With DFT-r2SCAN, we obtain for SnP (No. 107) a formation energy from the elements of -0.01 eV per atom.